compound & space group & system & theory & E$_{surf}$ [J/m2] \\
\hline
costibite (cobalt sulfoantimonide) & - & (100) surface, 3.6 Å film & DFT (PBE) & 0.7 \\
B20 RhSi & P213 & (001) surface, 7.1 Å film & DFT (PBE) & 1.4 \\